{"compound": "Co-for-Cu substitution at the Σ5 (310)[001] STGB of θ-CuAl2", "system": "0.91 nm² per solute atom", "method": "GGA-PBEsol", "remark": "not checked against measurements", "segregation energy from a substitutional site in bulk CuAl2 (negative if bound) (most stable site) [eV]": -0.09}